Calculations on hydrogen at the Σ11 [1-10](113) symmetrical tilt grain boundary in body-centered cubic molybdenum (interstitial site, solute coverage 3.04 atoms/nm²) with PBEsol + Landauer transport (remark: the same calculation in r2SCAN missed its lab check on pure metals' clean boundaries; may not be converged) yield a RA_doped − RA_clean of 0.011 fΩ m², a resistance–area product (RA) of 0.828 fΩ m², a mean electron reflection probability of 51.0 % and a Landauer–Büttiker conductance per unit area of 0.6163 ×10¹⁵ S/m².
Calculations on Mg at the Σ11 (113) symmetric tilt boundary about [1-10] in fcc Cu (on Cu sites, solute coverage 1.18 atoms/nm²) with r²SCAN + Landauer transport (remark: this method missed its lab check on pure metals' clean boundaries; may not be converged) yield a RA_doped − RA_clean of 0.0071 fΩ m², a resistance–area product (RA) of 0.0721 fΩ m², a mean electron reflection probability of 7.56 % and a Landauer–Büttiker conductance per unit area of 1.048 ×10¹⁵ S/m².
With LAK + Landauer transport, we obtain for Si at the (11-21)[1-100] symmetric tilt grain boundary in hcp Ru (substituting for Ru, 1.19 solute atoms per nm²) (remark: the same calculation in r2SCAN missed its lab check on pure metals' clean boundaries; may not be converged) a RA_doped − RA_clean of 0.088 fΩ m², a resistance–area product (RA) of 0.486 fΩ m², a mean electron reflection probability of 43.3 % and a Landauer–Büttiker conductance per unit area of 0.8900 ×10¹⁵ S/m².
With r²SCAN + Landauer transport, we obtain for Si at the Σ3 (111)[1-10] symmetric tilt grain boundary (coherent twin) in fcc Ir (substituting for Ir, 5.21 solute atoms per nm²) (remark: this method missed its lab check on pure metals' clean boundaries; may not be converged) a RA_doped − RA_clean of 0.391 fΩ m², a resistance–area product (RA) of 0.489 fΩ m², a mean electron reflection probability of 48.1 % and a Landauer–Büttiker conductance per unit area of 0.9832 ×10¹⁵ S/m².
With r²SCAN + Landauer transport, we obtain for sulfur substituted for silicon at the (110) twin boundary in MnP-structured NiSi (solute concentration per unit boundary area: 2.94 nm⁻²) (remark: this method missed its lab check on pure metals' clean boundaries; may not be converged) a RA_doped − RA_clean of 0.46 fΩ m², a resistance–area product (RA) of 1.63 fΩ m², a mean electron reflection probability of 49.6 % and a Landauer–Büttiker conductance per unit area of 0.3046 ×10¹⁵ S/m².
Calculations on Ti on the Sc site at the Σ5 (210)[001] symmetric tilt grain boundary of L1_2 Al3Sc (solute concentration per unit boundary area: 2.68 nm⁻²) with r²SCAN + Landauer transport (remark: this method missed its lab check on pure metals' clean boundaries; may not be converged) yield a RA_doped − RA_clean of 0.14 fΩ m², a resistance–area product (RA) of 1.67 fΩ m², a mean electron reflection probability of 49.1 % and a Landauer–Büttiker conductance per unit area of 0.2932 ×10¹⁵ S/m².
With PBEsol + Landauer transport, we obtain for interstitial O at the Σ3 (112)[1-10] symmetric tilt grain boundary in CsCl-type RuAl (4.59 solute atoms per nm²) (remark: the same calculation in r2SCAN missed its lab check on pure metals' clean boundaries) a RA_doped − RA_clean of 0.556 fΩ m², a resistance–area product (RA) of 1.18 fΩ m², a mean electron reflection probability of 61.7 % and a Landauer–Büttiker conductance per unit area of 0.5238 ×10¹⁵ S/m².
With PBEsol + Landauer transport, we obtain for O-doped Σ5 (210)[001] symmetric tilt grain boundary in fcc Rh (interstitial site, solute coverage 1.24 atoms/nm²) (remark: the same calculation in r2SCAN missed its lab check on pure metals' clean boundaries; may not be converged) a RA_doped − RA_clean of 0.021 fΩ m², a resistance–area product (RA) of 0.338 fΩ m², a mean electron reflection probability of 44.2 % and a Landauer–Büttiker conductance per unit area of 1.306 ×10¹⁵ S/m².
Calculations on Ru on the Al site at the (101)[010] symmetric tilt grain boundary of θ-CuAl2 (solute concentration per unit boundary area: 1.08 nm⁻²) with LAK + Landauer transport (remark: the same calculation in r2SCAN missed its lab check on pure metals' clean boundaries; a lower structure of the clean boundary exists; may not be converged) yield a RA_doped − RA_clean of 0.122 fΩ m², a resistance–area product (RA) of 0.798 fΩ m², a mean electron reflection probability of 43.3 % and a Landauer–Büttiker conductance per unit area of 0.5426 ×10¹⁵ S/m².
With r²SCAN + Landauer transport, we obtain for substitutional W on Ti sites at the (011) twin boundary in C54 TiSi2 (3.53 solute atoms per nm², with a the shortest axis and c the longest) (remark: this method missed its lab check on pure metals' clean boundaries; the solute hardly binds there; the solute's site lies off the boundary plane; may not be converged) a RA_doped − RA_clean of 0.568 fΩ m², a resistance–area product (RA) of 1.39 fΩ m², a mean electron reflection probability of 46.0 % and a Landauer–Büttiker conductance per unit area of 0.3300 ×10¹⁵ S/m².
Calculations on S_Ni substitution at the Σ3 (111)[1-10] STGB in CsCl-type NiAl (solute concentration per unit boundary area: 7.04 nm⁻²) with r²SCAN + Landauer transport (remark: this method missed its lab check on pure metals' clean boundaries; the solute changed the boundary's structure; the solute may have parted the grains; may not be converged) yield a RA_doped − RA_clean of 4.95 fΩ m², a resistance–area product (RA) of 5.65 fΩ m², a mean electron reflection probability of 85.9 % and a Landauer–Büttiker conductance per unit area of 0.1521 ×10¹⁵ S/m².
Calculations on Si substituting for Co at the Σ3 (112)[1-10] symmetric tilt grain boundary in fluorite CoSi2 (solute concentration per unit boundary area: 0.96 nm⁻²) with PBEsol + Landauer transport (remark: the same calculation in r2SCAN missed its lab check on pure metals' clean boundaries; may not be converged) yield a RA_doped − RA_clean of -0.4 fΩ m², a resistance–area product (RA) of 1.20 fΩ m², a mean electron reflection probability of 49.6 % and a Landauer–Büttiker conductance per unit area of 0.4119 ×10¹⁵ S/m².
Calculations on substitutional Rh on the Al site at the 52.2° Σ75 (3 -4 0)/(2 -11 10) asymmetric grain boundary in CsCl-type RhAl (lowest-energy configuration found, 1.5 antisites/nm²) with PBEsol + Landauer transport (remark: the same calculation in r2SCAN missed its lab check on pure metals' clean boundaries; includes any change in the boundary's own structure) yield a RA_doped − RA_clean of -0.89 fΩ m².